AgAuNiBi [P3m1] by DFT-PBEsol => volume per atom 18.7 Å3/atom
Al3In4N4P3 [Imm2] by PET-OMat-S (machine-learned potential) (remark: doubtful: it includes the strain energy of another functional's geometry) => formation energy per atom -0.25 eV atom⁻¹
CdAsP [#5] by PET-OMat-S (machine-learned potential) => G_H 20.28 GPa, Hill Young's modulus E_H 51.35 GPa, Voigt-Reuss-Hill Poisson ratio ν_VRH 0.266, longitudinal wave speed c_L in a polycrystal 3.615 km/s, polycrystalline transverse sound velocity 2.042 km/s, Debye characteristic temperature from elastic data 231.7 K
TaNbRu3 [#107] by PET-MAD-S 1.6 (machine-learned potential) => volume per atom 15.7 Å3/atom
MnWP2 [#194] by DFT-r2SCAN (remark: doubtful) => volume per atom 13.8 Å3/atom
Ru2As2TeSe [#2] by DFT-HSE06 => volume per atom 18.5 Å3/atom
Mg4La4Zn3CdIn4 [#215] by DFT-r2SCAN (remark: doubtful: differences from other cells or methods may come from unequal k-meshes, smearings or other settings) => G_H 17.84 GPa, Hill Young's modulus E_H 47.98 GPa, second-order elastic constant C11 69.84 GPa, second-order elastic constant C12 42.12 GPa, second-order elastic constant C44 21.13 GPa
FeIr2Zn [#166], spin arrangement: tetrahedral by DFT-r2SCAN => magnetization M 0.00 μB/atom